{"formula": "Σ57 (445)[1-10] symmetric tilt grain boundary in fcc Al", "xc": "GGA-PBEsol", "remark": "not checked against measurements", "W_sep [J/m2]": 1.64}
{"formula": "the Σ13 (320)[001] symmetric tilt grain boundary in CsCl-type RhAl", "xc": "RPBE", "remark": "not checked against measurements", "W_sep [J/m2]": 2.28}
{"formula": "fcc-Rh(111)/C/fcc-Rh(111) with an interfacial C areal density of 3.6 nm⁻²", "case": "listed from the bottom up, close-packed rows parallel, the two leads aligned", "xc": "RPBE", "remark": "the same calculation in r2SCAN missed its lab check; an idealized interface", "work of separation along the weakest cleavage plane [J/m2]": 3.31}
{"formula": "hcp-Ti symmetric tilt GB, GB plane (20-21), tilt axis [1-210]", "xc": "GGA-PBEsol", "remark": "not checked against measurements", "W_sep [J/m2]": 4.03}
{"formula": "the (021) twin boundary in MnP-type NiSi", "xc": "r2SCAN meta-GGA", "remark": "not checked against measurements", "W_sep [J/m2]": 3.04}
{"formula": "the Σ83 (735)[11-2] symmetric tilt grain boundary in bcc Mo", "xc": "r2SCAN meta-GGA", "remark": "not checked against measurements; the work of separation may be too high; may not be converged", "W_sep [J/m2]": 4.44}
{"formula": "the Σ65 (740)[001] symmetric tilt grain boundary in fcc Cu", "xc": "GGA-PBEsol", "remark": "not checked against measurements", "W_sep [J/m2]": 3.04}
{"formula": "Σ79 (11 1 6)[11-2] symmetric tilt grain boundary in bcc W", "xc": "RPBE", "remark": "not checked against measurements", "W_sep [J/m2]": 4.27}
{"formula": "the Σ3 (11-1)/(-1-15)[1-10] asymmetric tilt grain boundary in CsCl-type NiAl", "xc": "RPBE", "remark": "not checked against measurements", "W_sep [J/m2]": 3.23}
{"formula": "Ta grain boundary (bcc, Σ25, symmetric tilt, rotation axis [11-2], plane (534))", "xc": "GGA-PBEsol", "remark": "not checked against measurements", "W_sep [J/m2]": 4.63}
{"formula": "interface between Al- and Al2-terminated θ-CuAl2(110) slabs with 8.2 interfacial O atoms per nm²", "case": "listed from the bottom up, close-packed rows parallel", "xc": "RPBE", "remark": "the same calculation in r2SCAN missed its lab check; an idealized interface; the parted faces rebuild", "work of separation along the weakest cleavage plane [J/m2]": 1.18}
{"formula": "Σ41 (338)[1-10] symmetric tilt grain boundary in bcc Nb", "xc": "RPBE", "remark": "not checked against measurements; may depend on the cell's size", "W_sep [J/m2]": 3.56}
{"formula": "(32-51) twin boundary in MoP of WC structure type", "xc": "r2SCAN meta-GGA", "remark": "not checked against measurements", "W_sep [J/m2]": 3.18}
{"formula": "Σ39 (752)[-111] symmetric tilt grain boundary in CsCl-type RuAl", "xc": "RPBE", "remark": "not checked against measurements", "W_sep [J/m2]": 3.09}
{"formula": "(41-52) twin boundary in TaN of WC structure type", "xc": "RPBE", "remark": "not checked against measurements; a lower structure may exist", "W_sep [J/m2]": 2.77}
{"formula": "the Σ17 (223)[1-10] symmetric tilt grain boundary in rock-salt ZrN", "xc": "r2SCAN meta-GGA", "remark": "not checked against measurements; the cut leaves faces that lie above the crystal's plain ones", "W_sep [J/m2]": 3.54}
{"formula": "Σ7 (321)[-111] symmetric tilt grain boundary in fluorite CoSi2", "xc": "RPBE", "remark": "not checked against measurements; may include another fault beside the boundary; a lower structure may exist", "W_sep [J/m2]": 2.00}
{"formula": "3.5 Si/nm² at the interface of two hcp Ru(0001) crystals", "case": "listed from the bottom up, close-packed rows parallel", "xc": "r2SCAN meta-GGA", "remark": "this method missed its lab check; an idealized interface; the parted faces rebuild", "work of separation along the weakest cleavage plane [J/m2]": 4.98}
{"formula": "Σ31 (7-32)[11-2] symmetric tilt grain boundary in fcc Ir", "xc": "r2SCAN meta-GGA", "remark": "not checked against measurements", "W_sep [J/m2]": 4.66}
{"formula": "hcp-Re symmetric tilt GB, GB plane (11-25), tilt axis [1-100]", "xc": "r2SCAN meta-GGA", "remark": "not checked against measurements", "W_sep [J/m2]": 5.38}
{"formula": "the Σ29 (423)[11-2] symmetric tilt grain boundary in fcc Au", "xc": "r2SCAN meta-GGA", "remark": "not checked against measurements", "W_sep [J/m2]": 1.60}
{"formula": "C11b-MoSi2(110)/F (11.3 nm⁻²)/C11b-MoSi2(110) stack", "case": "listed from the bottom up, close-packed rows parallel", "xc": "GGA-PBEsol", "remark": "the same calculation in r2SCAN missed its lab check; an idealized interface; the parted faces rebuild", "work of separation along the weakest cleavage plane [J/m2]": 0.28}
{"formula": "pair of B20-CoSi(001) leads joined through 28.6 × 10¹⁴ atoms cm⁻² of oxygen", "case": "listed from the bottom up, close-packed rows parallel", "xc": "r2SCAN meta-GGA", "remark": "this method missed its lab check; an idealized interface; the parted faces rebuild; a lower structure may exist", "work of separation along the weakest cleavage plane [J/m2]": 0.87}
{"formula": "the Σ43 (335)[1-10] symmetric tilt grain boundary in fcc Ag", "xc": "RPBE", "remark": "not checked against measurements; a lower structure may exist; may depend on the cell's size", "W_sep [J/m2]": 0.95}
{"formula": "the Σ67 (337)[1-10] symmetric tilt grain boundary in diamond-cubic C", "xc": "r2SCAN meta-GGA", "remark": "not checked against measurements; a lower structure may exist", "W_sep [J/m2]": 6.59}
{"formula": "Σ35 (513)[11-2] symmetric tilt grain boundary in rock-salt MgO", "xc": "r2SCAN meta-GGA", "remark": "not checked against measurements", "W_sep [J/m2]": 2.26}
{"formula": "(111) twinning interface in monoclinic HfO2", "xc": "HSE06 hybrid DFT", "remark": "not checked against measurements", "W_sep [J/m2]": 1.64}
{"formula": "Fe grain boundary (bcc, Σ25, symmetric tilt, rotation axis [11-2], plane (534))", "xc": "RPBE", "remark": "not checked against measurements", "W_sep [J/m2]": 3.47}
{"formula": "Σ99 (771)[1-10] symmetric tilt grain boundary in diamond-cubic Ge", "xc": "r2SCAN meta-GGA", "remark": "not checked against measurements; a lower structure may exist; may depend on the cell's size", "W_sep [J/m2]": 2.01}
{"formula": "(101)[010] STGB in rutile TiO2", "xc": "HSE06 hybrid DFT", "remark": "not checked against measurements; may depend on the cell's size; a lower structure may exist", "W_sep [J/m2]": 2.22}
{"formula": "(314) twin grain boundary of β-Sn", "xc": "GGA-PBEsol", "remark": "not checked against measurements; a lower structure may exist; may depend on the cell's size", "W_sep [J/m2]": 0.88}
{"formula": "IrAl(110)/C/IrAl(110) sandwich (CsCl-type IrAl, 7.9 C atoms per nm²)", "case": "listed from the bottom up, close-packed rows parallel", "xc": "GGA-PBEsol", "remark": "the same calculation in r2SCAN missed its lab check; an idealized interface; the parted faces rebuild; a lower structure may exist", "work of separation along the weakest cleavage plane [J/m2]": 3.21}